Computed values

LDA gives HfSnS4 (space group Cmmm) a DOS within ~0.2 eV of EF of 0.096 states/eV per atom.
HSE06 gives ordered Ta0.2Nb0.8N (space group #38) a DOS within ~0.2 eV of EF of 0.027 states/eV per atom.
r2SCAN+SOC gives MnSi2 (space group P6222) a DOS within ~0.2 eV of EF of 0.277 states/eV per atom, a maximum atom-resolved spin moment of 1.191 μ_B and a largest orbital moment magnitude on any atom of 0.004 μ_B.
HISS predicts that Zr2CAs (space group #194) (lattice parameters set to Ti2CAs values) has a DOS within ~0.2 eV of EF of 0.413 states/eV per atom.
OFR2 gives PtAgMo (space group #107) (lattice parameters set to MoRhPt values) a DOS within ~0.2 eV of EF of 0.510 states/eV per atom and an average Fermi velocity of 5.639 10⁵ m/s.
HSEsol gives MnP-type WP (space group Pnma) (-2% uniaxial strain along [100]) a DOS within ~0.2 eV of EF of 0.303 states/eV per atom.
PBEsol gives Sc4PAs3 (space group Cmmm) (+3% uniaxial strain along [010], other dimensions held) a DOS within ~0.2 eV of EF of 0.135 states/eV per atom, a ΔE vs. the undeformed cell of 10.69 meV atom⁻¹ and a uniaxial stress σ (positive in tension) of 5.519 GPa.
HSEsol predicts that B2 NiMn (space group Pm-3m) (+1.6% uniaxial strain along [110]) has a DOS within ~0.2 eV of EF of 0.130 states/eV per atom, a spin polarisation of the electronic states near the Fermi level of 100 %, a maximum atom-resolved spin moment of 4.035 μ_B, a ΔE vs. the undeformed cell of 1.966 meV atom⁻¹ and a uniaxial stress σ (positive in tension) of 3.598 GPa.
MS2 gives HfAu (space group P4/nmm) a DOS within ~0.2 eV of EF of 0.484 states/eV per atom and an average Fermi velocity of 5.110 10⁵ m/s.
WC gives Mo2Si (space group I4/mcm) (+5.4% shear strain between [100] and [001]) a DOS within ~0.2 eV of EF of 0.804 states/eV per atom.
HSE06 predicts that Ti3Pd5 (space group P4/mmm) (+1.6% biaxial strain in the (110) plane, other dimensions held) (remark: doubtful: the k-mesh, or the interpolation on it, may be too coarse) has a DOS within ~0.2 eV of EF of 0.428 states/eV per atom.
LDA gives Cr3V2 (space group #139) (under biaxial strain of -1% in the (110) plane) a DOS within ~0.2 eV of EF of 0.613 states/eV per atom, a ΔE vs. the undeformed cell of 2.784 meV atom⁻¹ and an average in-plane stress (σxx + σyy)/2 (tensile > 0) of -3.807 GPa.